Simulation summary

Within PBEsol, polar orthorhombic Hf0.75Zr0.25O2 (space group 29) with cation-site Al at 12.5% and compensating O vacancies on 3.12% of the O sublattice (stress-free, one quasi-random Hf21Zr7Al4O62 cell) (remark: not checked against measurements; uncertain, as one strain is very soft) is found to have a Hill-averaged bulk modulus of 166 GPa and a Hill average of the shear modulus, μ_H of 80 GPa. Within HSE06, Pca2_1 HfO2:(La,Al) with 3.12% La and 3.12% Al on the cation sublattice and 1.56% charge-compensating V_O on the O sublattice (stress-free, one quasi-random Hf30LaAlO63 cell) (remark: not checked against measurements) is found to have a Hill-averaged bulk modulus of 200 GPa and a Hill average of the shear modulus, μ_H of 109 GPa. monoclinic ZrO2 of space group P21/c doped with La (6.25% of cation sites) and Ce (3.12% of cation sites), compensated by vacancies on 1.56% of O sites (stress-free, one quasi-random Zr29La2CeO63 cell) was studied in r2SCAN+rVV10 (remark: not checked against measurements), where its Hill-averaged bulk modulus equals 153 GPa and its Hill average of the shear modulus, μ_H equals 86 GPa. HfO2 (polar orthorhombic, No. 29) doped with La and Ta on 6.25% and 6.25% of the cation sites respectively (stress-free, one quasi-random Hf28La2Ta2O64 cell) was studied in LDA (remark: not checked against measurements), where its Hill-averaged bulk modulus equals 228 GPa and its Hill average of the shear modulus, μ_H equals 111 GPa. the polar Pca2₁ phase of Hf0.5Zr0.5O2 with 3.12 cat.% Gd and F on 1.56% of anion sites (stress-free, one quasi-random Zr16Hf15GdO63F cell) was studied in LDA (remark: not checked against measurements), where its Hill-averaged bulk modulus equals 229 GPa and its Hill average of the shear modulus, μ_H equals 112 GPa. Within r2SCAN+rVV10, polar orthorhombic ZrO2 (space group 29) with cation-site Cr at 6.25% and compensating O vacancies on 1.56% of the O sublattice (stress-free, one quasi-random Zr30Cr2O63 cell) (remark: not checked against measurements) is found to have a Hill-averaged bulk modulus of 202 GPa and a Hill average of the shear modulus, μ_H of 100 GPa. Within PBEsol, polar orthorhombic (Pca21) ZrO2 with Co on 6.25% of the cation sites and compensating vacancies on 3.12% of the O sites (stress-free, one quasi-random Zr30Co2O62 cell) (remark: not checked against measurements) is found to have a Hill-averaged bulk modulus of 188 GPa and a Hill average of the shear modulus, μ_H of 88 GPa. Ce-doped t-HfO2 (P42/nmc, 12.5% Ce on cation sites) (stress-free, one quasi-random Hf28Ce4O64 cell) was studied in r2SCAN+rVV10 (remark: not checked against measurements; the tetragonal cell is distorted, and is tetragonal only on average), where its Hill-averaged bulk modulus equals 235 GPa and its Hill average of the shear modulus, μ_H equals 84 GPa. Within r2SCAN+rVV10, monoclinic P21/c HfO2 co-doped with Gd (6.25%) and Nb (6.25%) on the cation sublattice (stress-free, one quasi-random Hf28Gd2Nb2O64 cell) (remark: not checked against measurements) is found to have a Hill-averaged bulk modulus of 177 GPa and a Hill average of the shear modulus, μ_H of 98 GPa. O-deficient Sn-doped monoclinic HfO2 (P21/c), 6.25% of cations replaced by Sn and 1.56% of O sites vacant without charge compensation (stress-free, one quasi-random Hf30Sn2O63 cell) was studied in r2SCAN+rVV10 (remark: not checked against measurements), where its Hill-averaged bulk modulus equals 173 GPa and its Hill average of the shear modulus, μ_H equals 91 GPa. Pca2_1 ZrO2:(Al,Y) with 6.25% Al and 6.25% Y on the cation sublattice and 3.12% charge-compensating V_O on the O sublattice (stress-free, one quasi-random Zr28Al2Y2O62 cell) was studied in PBEsol (remark: not checked against measurements; a more distorted form of the stress-free polar phase is lower), where its Hill-averaged bulk modulus equals 184 GPa and its Hill average of the shear modulus, μ_H equals 81 GPa. monoclinic (P21/c) HfO2 with Sc on 3.12% of the cation sites and H on 1.56% of the anion sites (stress-free, one quasi-random Hf31ScO63H cell) was studied in r2SCAN+rVV10 (remark: not checked against measurements), where its Hill-averaged bulk modulus equals 196 GPa and its Hill average of the shear modulus, μ_H equals 103 GPa.